| Compound | Symmetry | Method | Result |
|---|---|---|---|
| MgNiRuP₂ | I4̄m2 | r²SCAN | reflectivity at 450 nm 40 %; reflectivity at 550 nm 45 %; reflectivity at 633 nm 54 %; reflectivity at 650 nm 56 % |
| Li₄Au₂PbSn | P4̄m2 | r²SCAN | calculated band gap 0.00 eV |
| AgAu₄Zn₄ | I4/m | r²SCAN | Im ε_inter at ħω = 0.5 eV 134; Im ε_inter at ħω = 0.75 eV 58; Im ε_inter at ħω = 1 eV 29; Im ε_inter at ħω = 1.25 eV 16; Im ε_inter at ħω = 1.5 eV 11; Im ε_inter at ħω = 2 eV 12 |
| TaFeGe | P4/nmm | r²SCAN | unsigned on-site spin magnetic moment (Fe, w/ SOC) 2.73 μ_B |
| YCoNi₂ | R3̄m | r²SCAN | NN Co–Ni separation 2.38 Å; NN Y–Ni separation 2.85 Å; NN Y–Co separation 2.86 Å |
| Ba₈Se₃S₄ | C2/m | HSE | calculated band gap 0.00 eV |
| ZrTiBi | I4/mmm | r²SCAN | Vzz(Zr) -7.02 ×10²¹ V/m²; Zr-site field-gradient asymmetry parameter 0.18; absolute value of eQV_zz/h at the zirconium nucleus 29.9 MHz; position of the highest-frequency peak in the zirconium NQR spectrum 8.91 MHz; Vzz(Ti) -3.73 ×10²¹ V/m²; Ti-site field-gradient asymmetry parameter 0.13 |
| LaAgOSe | P4/nmm | r²SCAN | O 2p orbital occupancy per atom 4.7; DOS-weighted average of E − E_VBM over occupied O 2p states -3.02 eV; Se 4p orbital occupancy per atom 4.8; DOS-weighted average of E − E_VBM over occupied Se 4p states -2.36 eV |
| Y3AuAl3Ge2 | P-62m | r²SCAN | Im ε_inter at ħω = 3 eV 17; Im ε_inter at ħω = 5 eV 7.2 |
| Y₂AgAl₈ | P4/mmm | r²SCAN | incompressibility 80 GPa |
| C14H11DyN2O11 | P-1 | r2SCAN+rVV10 | ratio of bulk to shear moduli (K/G) 2.02; speed of longitudinal sound waves 4.49 km s⁻¹; shear-wave speed cs 2.45 km s⁻¹; average speed of sound 2.74 km s⁻¹; ΘD 383 K; amorphous limit of the lattice thermal conductivity 1.2 W m-1 K-1 |
| Zr₄Bi₂Sb | I4̄2d | r²SCAN | optical absorption per unit volume of a small spherical particle in water between 400 and 700 nm 15 μm²/μm³; optical absorption per unit volume of a small spherical particle in water between 700 and 1350 nm 6.5 μm²/μm³ |